Computed values

With HSE06 on r2SCAN geometries, we obtain for an extra Co atom in amorphous Al2SiO5 (charge 0, mean over cells) (remark: not checked against measurements; a learned potential made the glass; an electronic state is unsure) a ΔE‡ for 10 Å migration from the lowest-energy site of 1.56 eV.
With DFT-r2SCAN, we obtain for an extra Ga atom in silicon-rich hydrogenated amorphous silicon nitride (SiN:H) with 13% H (charge +1, mean over cells) (remark: not checked against measurements; the glass is a bond-switching model) a ΔE‡ for 10 Å migration from the lowest-energy site of 1.85 eV.
With HSE06 on r2SCAN geometries, we obtain for an extra Ge atom in organosilicate glass (SiCOH) with CH2 as a quarter of its bridges (charge 0, mean over cells) (remark: not checked against measurements; the glass is a bond-switching model) a ΔE‡ for 10 Å migration from the lowest-energy site of 2.61 eV.
Calculations on an extra Au atom in amorphous Al2O3 (charge +1, mean over cells) with DFT-r2SCAN (remark: not checked against measurements; a learned potential made the glass; a lower path may be missing) yield a ΔE‡ for 10 Å migration from the lowest-energy site of 3.26 eV.
With HSE06 on r2SCAN geometries, we obtain for an extra Ir atom in amorphous Zr2Al2O7 (charge 0, mean over cells) (remark: not checked against measurements; a learned potential made the glass) a ΔE‡ for 10 Å migration from the lowest-energy site of 2.31 eV.
With HSE06 on r2SCAN geometries, we obtain for Co_i in amorphous MgSiO₃ (in charge state 0, mean value across supercells) (remark: not checked against measurements; a learned potential made the glass; an electronic state is unsure) a ΔE‡ for 10 Å migration from the lowest-energy site of 1.56 eV.
With r2SCAN+rVV10 on r2SCAN geometries, we obtain for Ni_i in amorphous InGaZnO₄ (in charge state +2, mean value across supercells) (remark: not checked against measurements; a learned potential made the glass) a ΔE‡ for 10 Å migration from the lowest-energy site of 2.15 eV.
Calculations on an interstitial Ga atom in a-SiO₂ with an OH:Si ratio of 1:6 (in charge state +1, mean value across supercells) with HSE06 on r2SCAN geometries (remark: not checked against measurements; the glass is a bond-switching model; a lower path may be missing) yield a ΔE‡ for 10 Å migration from the lowest-energy site of 1.14 eV.
With r2SCAN+rVV10 on r2SCAN geometries, we obtain for Co_i in amorphous Ta₂O₅ (in charge state +2, mean value across supercells) (remark: not checked against measurements; a learned potential made the glass) a ΔE‡ for 10 Å migration from the lowest-energy site of 1.42 eV.
Calculations on an extra Co atom in amorphous Si4O5N2 (charge +1, mean over cells) with PBEsol on r2SCAN geometries (remark: not checked against measurements; a learned potential made the glass) yield a ΔE‡ for 10 Å migration from the lowest-energy site of 1.81 eV.
With r2SCAN+rVV10 on r2SCAN geometries, we obtain for an extra Mn atom in amorphous Si2N2O (charge 0, mean over cells) (remark: not checked against measurements; a learned potential made the glass; charge or spin leaves the guest in some cells; an electronic state is unsure; the guest binds to a flaw of the glass in some cells; the glass settles at the lowest site, which raises the barrier) a ΔE‡ for 10 Å migration from the lowest-energy site of 3.01 eV.
With PBEsol on r2SCAN geometries, we obtain for a single Bi impurity in porous organosilicate glass (SiCOH) with methyl groups numbering two-thirds of the Si atoms (in charge state 0, mean value across supercells) (remark: not checked against measurements; the glass is a bond-switching model) a ΔE‡ for 10 Å migration from the lowest-energy site of 0.11 eV.
Calculations on an extra Ir atom in amorphous La2O3 (charge +1, mean over cells) with DD-PBE0 on r2SCAN geometries (remark: not checked against measurements; a learned potential made the glass; the glass settles at the lowest site, which raises the barrier) yield a ΔE‡ for 10 Å migration from the lowest-energy site of 4.15 eV.
Calculations on one extra W atom in 7% F fluorosilicate glass (SiOF) (in charge state 0, mean value across supercells) with PBEsol on r2SCAN geometries (remark: not checked against measurements; the glass is a bond-switching model; a lower path may be missing; an electronic state is unsure) yield a ΔE‡ for 10 Å migration from the lowest-energy site of 2.84 eV.
With HSE06 on r2SCAN geometries, we obtain for a single W impurity in carbon-doped silicon oxide (SiCOH) with 25% CH₂ bridging (in charge state 0, mean value across supercells) (remark: not checked against measurements; the glass is a bond-switching model; an electronic state is unsure; a saddle is unconfirmed; a lower path may be missing) a ΔE‡ for 10 Å migration from the lowest-energy site of 3.68 eV.
With DD-PBE0 on r2SCAN geometries, we obtain for Rh_i in amorphous Zn₂SiO₄ (in charge state 0, mean value across supercells) (remark: not checked against measurements; a learned potential made the glass; a lower path may be missing; the glass settles at the lowest site, which raises the barrier) a ΔE‡ for 10 Å migration from the lowest-energy site of 2.17 eV.
Calculations on an extra Ir atom in amorphous sp²-bonded BN (charge 0, mean over cells) with DD-PBE0 on r2SCAN geometries (remark: not checked against measurements; the glass is a bond-switching model; the guest binds to a flaw of the glass in some cells; the glass settles at the lowest site, which raises the barrier; a lower path may be missing) yield a ΔE‡ for 10 Å migration from the lowest-energy site of 2.93 eV.
Calculations on In_i in a-SiCN:H ([H] = 21 at.%) (in charge state +1, mean value across supercells) with DD-PBE0 on r2SCAN geometries (remark: not checked against measurements; the glass is a bond-switching model; the guest binds to a flaw of the glass in some cells; the glass settles at the lowest site, which raises the barrier; a lower path may be missing) yield a ΔE‡ for 10 Å migration from the lowest-energy site of 3.04 eV.
Calculations on an extra Co atom in organosilicate glass (SiCOH) with CH2 as a quarter of its bridges (charge +1, mean over cells) with DD-PBE0 on r2SCAN geometries (remark: not checked against measurements; the glass is a bond-switching model) yield a ΔE‡ for 10 Å migration from the lowest-energy site of 0.65 eV.
With r2SCAN+rVV10 on r2SCAN geometries, we obtain for Co_i in amorphous Y₂Si₂O₇ (in charge state +2, mean value across supercells) (remark: not checked against measurements; a learned potential made the glass; a lower path may be missing) a ΔE‡ for 10 Å migration from the lowest-energy site of 2.44 eV.
Calculations on interstitial Sr in a-Si:H with 10 at.% H (in charge state +2, mean value across supercells) with r2SCAN+rVV10 on r2SCAN geometries (remark: not checked against measurements; a learned potential made the glass; a lower path may be missing; a saddle is unconfirmed) yield a ΔE‡ for 10 Å migration from the lowest-energy site of 3.26 eV.
Calculations on an extra Ni atom in fluorosilicate glass (SiOF) with 7% F (charge 0, mean over cells) with DD-PBE0 on r2SCAN geometries (remark: not checked against measurements; the glass is a bond-switching model; an electronic state is unsure) yield a ΔE‡ for 10 Å migration from the lowest-energy site of 1.05 eV.
Calculations on a-SiOC with 9% C and no H, with a single Y interstitial (in charge state +1, mean value across supercells) with DFT-r2SCAN (remark: not checked against measurements; the glass is a bond-switching model; charge or spin leaves the guest in some cells; an electronic state is unsure; a lower path may be missing) yield a ΔE‡ for 10 Å migration from the lowest-energy site of 3.49 eV.
With PBEsol on r2SCAN geometries, we obtain for an extra Ni atom in hydrogenated amorphous silicon, with 10% H (charge 0, mean over cells) (remark: not checked against measurements; a learned potential made the glass; a saddle is unconfirmed) a ΔE‡ for 10 Å migration from the lowest-energy site of 1.06 eV.